r2SCAN meta-GGA predicts that Hf2N2O (C2/m) (+2% biaxial strain in (001), no Poisson relaxation) has a nearest-neighbor distance averaged over all atoms of 2.132 Å, a shortest Hf nearest-neighbour distance of 2.062 Å and a first-shell Hf bond distance (max.) of 2.431 Å. HSE06 hybrid DFT gives PtZr3S6Se2 (R-3m) (+1.6% strain along [0001], no Poisson relaxation) a nearest-neighbor distance averaged over all atoms of 2.505 Å, a shortest Se nearest-neighbour distance of 2.683 Å and a first-shell Se bond distance (max.) of 2.683 Å. DFT (PBEsol) gives CsBi2 (Fd-3m) (fixed RbBi2 cell) a nearest-neighbor distance averaged over all atoms of 3.549 Å and a mean bond length between the Cs site and its 16 nearest neighbours of 3.979 Å. r2SCAN meta-GGA predicts that Pb2ZrTiN4 (P4mm) (fixed Ba2ZrTiN4 cell) has a nearest-neighbor distance averaged over all atoms of 2.157 Å and a Pb-site bond distance averaged over the first neighbor shell of 3.169 Å. HSE06+D3 predicts that CdI2-type SiS2 ([0001]–[1-100] shear strain: +4.5%) has a nearest-neighbor distance averaged over all atoms of 2.287 Å, a shortest S nearest-neighbour distance of 2.287 Å and a first-shell S bond distance (max.) of 2.290 Å. r2SCAN meta-GGA predicts that Cu2SiSe3 (Cc) (+2.25% biaxial strain in (010), no Poisson relaxation) has a nearest-neighbor distance averaged over all atoms of 2.344 Å, a shortest Si nearest-neighbour distance of 2.279 Å and a first-shell Si bond distance (max.) of 2.452 Å. r2SCAN meta-GGA predicts that AlTaO4 (P1) (fixed GaTaO4 cell) has a nearest-neighbor distance averaged over all atoms of 1.906 Å and a mean bond length between the Al site and its 6 nearest neighbours of 1.989 Å. r2SCAN meta-GGA gives Au4Ga3Bi3 (P3m1) (+1% biaxial strain in the (0001) plane, other dimensions held) a nearest-neighbor distance averaged over all atoms of 2.744 Å, a shortest Bi nearest-neighbour distance of 2.870 Å and a first-shell Bi bond distance (max.) of 3.057 Å. r2SCAN meta-GGA gives Bi2Si3O9 (P63/m) (+1.5% biaxial strain in (10-10), no Poisson relaxation) a nearest-neighbor distance averaged over all atoms of 1.698 Å, a shortest Bi nearest-neighbour distance of 2.149 Å and a first-shell Bi bond distance (max.) of 2.160 Å. DFT (PBEsol) predicts that Sn2Te2Se (Cmc21) (on the lattice of Ge2Te2Se) has a nearest-neighbor distance averaged over all atoms of 2.795 Å and a mean bond length between the Sn site and its 6 nearest neighbours of 2.921 Å. DFT (PBEsol) predicts that RbBrI6 (C2/m) (fixed CsBrI6 cell) has a nearest-neighbor distance averaged over all atoms of 2.933 Å and a mean bond length between the Rb site and its 6 nearest neighbours of 3.604 Å. r2SCAN meta-GGA predicts that Cu2HgPbS2Te2 (Fmm2) (fixed Cu2HgGeS2Te2 cell) has a nearest-neighbor distance averaged over all atoms of 2.397 Å and a mean bond length between the Pb site and its 4 nearest neighbours of 2.684 Å.